C3O2S2F4 in P21/c by a fit to the RPA's screening (on r²SCAN's bands) -> inverse range of the dielectric screening 1.33 Å⁻¹
Gd3 O36 Sc1 Ta12 in Cm by HSE06 hybrid DFT -> calculated bandgap energy 4.90 eV
Bi1 O4 Y1 in P2/c by r2SCAN meta-GGA -> calculated density 7.61 g/cm3, signed distance to the hull of all other phases (positive above) -7 meV atom⁻¹, crystal binding energy relative to isolated atoms 5.14 eV per atom
Zr10Si3Sb3 in P-62m by r2SCAN meta-GGA -> volume 20.9 Å³ per atom
Fe2 Lu2 N1 P2 in C2/m by r2SCAN meta-GGA -> volume 15.0 Å³ per atom
Sr2 Zn3 in Immm by r2SCAN meta-GGA -> net magnetization 0.00 μ_B/atom
BaTi5O11 in P21/c, interstitial Na by r²SCAN, against HSE06's band edges -> donor transition level below the conduction band minimum 0.43 eV, distance of the deepest charge transition level from the closer band edge 0.43 eV
Pt4 Si1 in P4/nmm by r2SCAN meta-GGA -> net magnetization 0.00 μ_B/atom
MnGe (manganese monogermanide) in P6/mmm by r2SCAN meta-GGA -> modulus of elasticity in shear 84 GPa, modulus of elasticity in tension 207 GPa
Ba2PdGa in R3m by r²SCAN+rVV10 -> modulus of elasticity in shear 4 GPa, modulus of elasticity in tension 11 GPa
NaTbO2 in R-3m by r2SCAN meta-GGA -> formation enthalpy -3.05 eV per atom
La3 Pd4 (112̄0) in R3̄ by GGA-PBEsol -> vacuum work function 3.35 eV
C2 Ca11 N10 (001) in P4₂/mnm, atoms: as cut by r2SCAN meta-GGA -> ionisation energy I at the semilocal level 3.53 eV, EA (semi-local DFT) 2.40 eV
Ga1 Tc1 Ti1 in P3̄m1 by r2SCAN meta-GGA -> net magnetization 0.06 μ_B/atom
Ca1 Ni2 Zn3 in P6/mmm by r2SCAN meta-GGA -> calculated density 6.36 g/cm3, signed distance to the hull of all other phases (positive above) -37 meV atom⁻¹, crystal binding energy relative to isolated atoms 2.93 eV per atom, total DOS at the Fermi energy 0.51 per eV per atom
Mg5 O6 V1 in C2/m by HSE06 hybrid DFT -> site magnetic moment (max.) 2.23 μ_B, saturation magnetic polarisation Js 0.00 T, energy of the lowest non-ferromagnetic order relative to the ferromagnetic state -4 meV per magnetic atom